compound	system	method	calculated band gap [eV]
GeS	sheet, -1.2% in-plane biaxial strain	PBE0@PBE	3.04